First-principles data

Mg5Pd4In4 in I4/m by DFT-r2SCAN => DOS within ~0.4 eV of E_F 0.276 states/eV per atom
Si3CGe2 in P3m1, As substituting for Ge (site 1 of 2), 1 in 8 by r²SCAN+rVV10 => DOS within ~0.4 eV of E_F 0.118 states/eV per atom
Ga6AlSn in P4/mmm, neutral gallium antisite on the tin site (Ga_Sn), 32-atom simulation cell by SCAN+rVV10 => DOS within ~0.4 eV of E_F 0.448 states/eV per atom
V2AlC MAX phase in P63/mmc by DFT-HSE06 => DOS within ~0.4 eV of E_F 0.407 states/eV per atom
ordered Ta0.6Nb0.4N in P-6m2 by mBEEF => DOS within ~0.4 eV of E_F 0.095 states/eV per atom
TaRu3Si2 in P4/mmm, neutral tantalum antisite on the ruthenium site (Ta_Ru) (14-fold site), 24-atom simulation cell by r²SCAN+SOC => DOS within ~0.4 eV of E_F 0.538 states/eV per atom
ZrTa2Nb3 in P4/mmm, neutral zirconium vacancy defect (Vac_Zr), 24-atom simulation cell by DFT-r2SCAN => DOS within ~0.4 eV of E_F 1.354 states/eV per atom
NbW2S5Te in Cm, As substituting for S (site 2 of 5), 6.67% As by DFT (LDA) => DOS within ~0.4 eV of E_F 0.468 states/eV per atom
Rh3NiAl4 in P4/mmm, neutral rhodium antisite on the aluminum site (Rh_Al) (8-fold site), 32-atom simulation cell by HISS => DOS within ~0.4 eV of E_F 0.308 states/eV per atom
AuAg2GeSe4 in I-4, cadmium-for-silver substitution (Cd_Ag) (site 2 of 2), on 1 of 8 sublattice sites by DFT-PBEsol => DOS within ~0.4 eV of E_F 0.427 states/eV per atom
Au12Cu3Zn in P4/mmm, In substituting for Au (site 3 of 5), 8.33% In by DFT-HSE06 => DOS within ~0.4 eV of E_F 0.246 states/eV per atom
ruthenium(III) bromide (RuBr3) in P6_3/mcm by DFT-HSE06 (remark: doubtful: the run may have ended in a false, metastable or unconverged electronic or spin state) => DOS within ~0.4 eV of E_F 0.421 states/eV per atom
Zr2AuB2 in Cmmm by HISS => DOS within ~0.4 eV of E_F 0.355 states/eV per atom
La3PdAl3Si2 in P31m, copper-for-silicon substitution (Cu_Si), on 1 of 12 sublattice sites by DFT-r2SCAN => DOS within ~0.4 eV of E_F 0.472 states/eV per atom
Y2RhPt5 in Pbam, neutral rhodium vacancy defect (Vac_Rh), 32-atom simulation cell by HSE03 => DOS within ~0.4 eV of E_F 0.625 states/eV per atom
Hf4Nb2Al3C3 in C2/c, zinc-for-aluminum substitution (Zn_Al) (site 2 of 2), on 1 of 6 sublattice sites by DFT-r2SCAN => DOS within ~0.4 eV of E_F 0.346 states/eV per atom
Sc2Pd5Au5 in C2/m, copper-for-gold substitution (Cu_Au) (next to 4 Au, 6 Pd and 2 Sc), on 1 of 15 sublattice sites by HSE12s => DOS within ~0.4 eV of E_F 0.248 states/eV per atom
La4GeBiTe2 in P2/m by r²SCAN+SOC => DOS within ~0.4 eV of E_F 0.340 states/eV per atom
Ba2TiMoO6 in Fm-3m, neutral molybdenum vacancy defect (Vac_Mo), 40-atom simulation cell by DFT-PBEsol (remark: doubtful) => DOS within ~0.4 eV of E_F 0.114 states/eV per atom
hexagonal yttrium disilicide, indium-for-yttrium substitution (In_Y), on 1 of 8 sublattice sites by r²SCAN+SOC => DOS within ~0.4 eV of E_F 0.492 states/eV per atom
Au6AgSn8 in R-3, arsenic-for-tin substitution (As_Sn) (6-fold site), on 1 of 16 sublattice sites by MS-PBEl => DOS within ~0.4 eV of E_F 0.394 states/eV per atom
RuFeAl2 in Fm-3m, Pb substituting for Al, 1 in 16 by MS-B86bl (remark: doubtful: the cells may be in different spin or electronic states, so their differences needn't come from the stated change) => DOS within ~0.4 eV of E_F 0.511 states/eV per atom, spin polarisation in the vicinity of the Fermi level -54.68 %, net μ_spin per cell 10.13 Bohr magnetons, maximum local spin moment 1.489 Bohr magnetons
Sc3InO in Pm-3m, neutral In vacancy, 35-atom cell by DFT-r2SCAN => DOS within ~0.4 eV of E_F 0.700 states/eV per atom
MgLaRh4 in F-43m, neutral magnesium vacancy defect (Vac_Mg), 24-atom simulation cell by DFT-r2SCAN => DOS within ~0.4 eV of E_F 0.894 states/eV per atom